Computed values

Task: estimate the DFT (PBE) result for a neutral Fe vacancy in B2 CoFe (Pm-3m) (32-atom cell, Fe-rich).
Answer: ΔE<sub>f</sub> 1.74 eV

Task: estimate the r2SCAN+rVV10 result for neutral Vac<sub>Sn</sub> (site 5 of 5) in monoclinic MgSn<sub>5</sub>O<sub>6</sub> (Cm) (36-site supercell, all Δμ = 0 relative to the elemental phases) (remark: doubtful: it includes the strain energy of another functional's geometry).
Answer: ΔE<sub>f</sub> 2.54 eV

Task: estimate the r2SCAN+rVV10 result for a neutral N vacancy (next to 3 Mo and 3 W) in W2MoN3 (P-6m2) (24-atom cell, from the pure elements) (remark: doubtful: it includes the strain energy of another functional's geometry).
Answer: ΔE<sub>f</sub> 0.45 eV

Q: What does DFT-LDA give for neutral Vac<sub>Ga</sub> (site 4 of 6) in monoclinic Ga<sub>3</sub>P<sub>2</sub>As (Cm) (36-site supercell, all Δμ = 0 relative to the elemental phases) (remark: doubtful: it includes the strain energy of another functional's geometry)?
A: The ΔE<sub>f</sub> is 3.65 eV.

Q: What does DFT-LDA give for neutral Vac<sub>H</sub> (site 1 of 2) in alpha-LiH<sub>2</sub>N (32-site supercell, all Δμ = 0 relative to the elemental phases) (remark: doubtful: it includes the strain energy of another functional's geometry)?
A: The ΔE<sub>f</sub> is 2.89 eV.

Task: estimate the DFT (r2SCAN) result for neutral Ge<sub>Si</sub> in orthorhombic GeSiO<sub>4</sub> (Cmmm) (biaxial ε<sub>∥</sub> = -1.5% on (001) ≡ {001}_tet, 24 atoms/cell, μ<sub>i</sub> from the pure elements) (remark: doubtful: it includes the strain energy of another functional's geometry).
Answer: ΔE<sub>f</sub> 3.24 eV

Task: estimate the PBE+D3 result for neutral In<sub>Se</sub> in a sheet of In<sub>2</sub>SeS (36-site supercell, all Δμ = 0 relative to the elemental phases) (remark: doubtful: it includes the strain energy of another functional's geometry).
Answer: ΔE<sub>f</sub> 2.49 eV

Q: What does DFT (PBE) give for neutral Vac<sub>Ge</sub> (site 2 of 2) in 4H-germanium (32-site supercell, all Δμ = 0 relative to the elemental phases) (remark: doubtful)?
A: The ΔE<sub>f</sub> is 2.16 eV.

Q: What does DFT (PBEsol) give for neutral Cl<sub>N</sub> in tetragonal Cu<sub>4</sub>BN<sub>2</sub>Cl (P4/mmm) (32-site supercell, all Δμ = 0 relative to the elemental phases)?
A: The ΔE<sub>f</sub> is 2.08 eV.

Q: What does PBE+D3(BJ) give for neutral Vac<sub>Hf</sub> in orthorhombic hafnium pentatelluride (HfTe<sub>5</sub>) (Cmcm) (tellurium-rich, 36 atoms/cell)?
A: The ΔE<sub>f</sub> is 1.58 eV.

Q: What does MACE-MPA-0 (machine-learned potential) give for a neutral H interstitial in Cu2InGaO4 (P-3m1) (32-atom cell, from the pure elements)?
A: The ΔE<sub>f</sub> is 0.47 eV.

Task: estimate the DFT (PBE) result for a neutral Ga-on-Al antisite in GaAlO3 (R-3) (40-atom cell, from the pure elements) (remark: doubtful: it includes the strain energy of another functional's geometry).
Answer: ΔE<sub>f</sub> 3.21 eV

Task: estimate the MACE-MPA-0 (machine-learned potential) result for neutral Vac<sub>Al</sub> (4-fold site) in hexagonal Ba<sub>5</sub>Al<sub>5</sub>Pb (P-6m2) (33-site supercell, all Δμ = 0 relative to the elemental phases).
Answer: ΔE<sub>f</sub> 1.26 eV

Q: What does DFT (PBEsol) give for neutral Vac<sub>Ni</sub> in tetragonal Na<sub>5</sub>NiSO<sub>2</sub> (P4/mmm) (36-site supercell, all Δμ = 0 relative to the elemental phases)?
A: The ΔE<sub>f</sub> is 1.48 eV.

Q: What does DFT (r2SCAN) give for a neutral Si-on-Ge antisite in GeSiN2O (Cm) (30-atom cell, from the pure elements) (remark: doubtful: it includes the strain energy of another functional's geometry)?
A: The ΔE<sub>f</sub> is -2.77 eV.

Q: What does DFT (PBEsol) give for neutral Si<sub>Ge</sub> (site 2 of 2) in monoclinic Ge<sub>3</sub>SiO<sub>8</sub> (C2/m) (36-site supercell, all Δμ = 0 relative to the elemental phases)?
A: The ΔE<sub>f</sub> is -2.95 eV.

Task: estimate the PET-MAD-S 1.6 (machine-learned potential) result for a neutral Cu vacancy (next to 4 Al and 8 Pt) in Pt5AgCu3Al3 (P2/m) (24-atom cell, from the pure elements).
Answer: ΔE<sub>f</sub> 0.98 eV

Task: estimate the revPBE+D3(BJ) result for neutral Vac<sub>Cd</sub> in hexagonal CdZn<sub>5</sub> (P-6m2) (cadmium-rich, 24 atoms/cell) (remark: doubtful: it includes the strain energy of another functional's geometry).
Answer: ΔE<sub>f</sub> 0.34 eV

Task: estimate the DFT-LDA result for neutral Br<sub>Si</sub> in cubic Sr<sub>4</sub>SiIBr<sub>3</sub> (P-43m) (36-site supercell, all Δμ = 0 relative to the elemental phases).
Answer: ΔE<sub>f</sub> -2.74 eV

Task: estimate the PET-OMat-S (machine-learned potential) result for a neutral O vacancy in CuO (P42/mmc) (32-atom cell, Cu-rich).
Answer: ΔE<sub>f</sub> 0.72 eV

Task: estimate the DFT (PBE) result for neutral Vac<sub>S</sub> (site 6 of 7) in trigonal Mg<sub>8</sub>S<sub>7</sub>Se (P3m1) (48-site supercell, all Δμ = 0 relative to the elemental phases) (remark: doubtful: it includes the strain energy of another functional's geometry).
Answer: ΔE<sub>f</sub> 3.92 eV

Task: estimate the DFT (PBE) result for neutral Ag<sub>i</sub> in rock-salt silver(I) bromide (Fm-3m) (silver-rich, 32 atoms/cell) (remark: doubtful: it includes the strain energy of another functional's geometry).
Answer: ΔE<sub>f</sub> 1.76 eV

Q: What does revTPSS give for neutral Vac<sub>Nb</sub> in rhombohedral AlNbN<sub>2</sub> (R-3m) (28-site supercell, all Δμ = 0 relative to the elemental phases) (remark: doubtful: it includes the strain energy of another functional's geometry)?
A: The ΔE<sub>f</sub> is 2.82 eV.

Task: estimate the DFT (PBE) result for neutral C<sub>Ge</sub> in monoclinic Si<sub>5</sub>C<sub>3</sub>Ge<sub>2</sub> (C2) (30-site supercell, all Δμ = 0 relative to the elemental phases) (remark: doubtful: it includes the strain energy of another functional's geometry).
Answer: ΔE<sub>f</sub> -0.34 eV

Task: estimate the DFT (PBEsol) result for neutral Th<sub>Rh</sub> (next to 6 Ga and 3 Th) in trigonal ThRhGa (P31m) (27-site supercell, all Δμ = 0 relative to the elemental phases).
Answer: ΔE<sub>f</sub> 4.12 eV

Task: estimate the DFT (PBE) result for neutral C<sub>i</sub> in trigonal TaWMo<sub>2</sub>N<sub>4</sub> (P3m1) (32-site supercell, all Δμ = 0 relative to the elemental phases) (remark: doubtful: it includes the strain energy of another functional's geometry).
Answer: ΔE<sub>f</sub> 4.55 eV

Task: estimate the DFT (r2SCAN) result for neutral Al<sub>Cu</sub> (site 1 of 3) in η2-AlCu (aluminum-rich, 30 atoms/cell).
Answer: ΔE<sub>f</sub> 0.48 eV

Q: What does r2SCAN+rVV10 give for neutral Vac<sub>Mo</sub> in MoAlB MAB phase (Cmcm) (30-site supercell, all Δμ = 0 relative to the elemental phases) (remark: doubtful: it includes the strain energy of another functional's geometry)?
A: The ΔE<sub>f</sub> is 2.95 eV.

Task: estimate the LAK result for neutral Vac<sub>Te</sub> (next to 6 Ge) in hexagonal Ge<sub>2</sub>Bi<sub>2</sub>Te<sub>5</sub> (P-3m1) (36-site supercell, all Δμ = 0 relative to the elemental phases) (remark: doubtful: it includes the strain energy of another functional's geometry).
Answer: ΔE<sub>f</sub> 1.85 eV

Task: estimate the SevenNet-l3i5 (machine-learned potential) result for a neutral F vacancy in Rb2IrF6 (P-3m1) (27-atom cell, from the pure elements).
Answer: ΔE<sub>f</sub> 3.57 eV

Task: estimate the MACE-MPA-0 (machine-learned potential) result for neutral Vac<sub>Pt</sub> in NiAs-type platinum monobismuthide (P6<sub>3</sub>/mmc) (bismuth-rich, 48 atoms/cell).
Answer: ΔE<sub>f</sub> 0.07 eV

Task: estimate the DFT (r2SCAN) result for neutral Vac<sub>P</sub> in orthorhombic Ta<sub>2</sub>AsP (Imm2) (36-site supercell, all Δμ = 0 relative to the elemental phases) (remark: doubtful: it includes the strain energy of another functional's geometry).
Answer: ΔE<sub>f</sub> 4.75 eV